Simulation summary

crystal  space group  method  remark  ΔH_f [eV atom⁻¹]
orthorhombic Ga2InP3  Pmm2  revTPSS  doubtful: it includes the strain energy of another functional's geometry  -0.28